With DFT (r2SCAN), we obtain for a Ga dangling bond (backed by three N) after O addition, near the interface of Si3N4 on the polar faces of Al0.25Ga0.75N (0.6 Å deep in Al0.25Ga0.75N, measured from interface 1, its cation face (0001) adjoining Si3N4) (remark: one site in one model; the site was built around H, so may be tight; a lower structure may be missing; the passivant also bonds to other atoms; not checked against measurements) a passivation reaction energy relative to O2 molecules, with the Fermi level at Al0.25Ga0.75N midgap (negative if exothermic) of -3.41 eV and a passivation reaction energy (negative if exothermic) from H2O, releasing H2 (Fermi level at mid-gap of Al0.25Ga0.75N) of -0.93 eV.
Calculations on a Si dangling bond (backed by two Si and one O) with added O near the interface of HfSiO4 on Si(001) (0.6 Å deep in Si, interface 2, bottom Si(001)/HfSiO4 interface) with hybrid DFT (HSE06) (remark: one site in one model; the site was built around H, so may be tight; a lower structure may be missing; the passivant also bonds to other atoms; includes a wider rearrangement of the stack; not checked against measurements) yield a defect passivation energy with chemical potentials set by O2 molecules (Fermi energy at Si midgap, negative if exothermic) of -4.91 eV and an energy of passivation by H2O with release of H2 (exothermic if negative), Fermi level at mid-gap of silicon of -2.30 eV.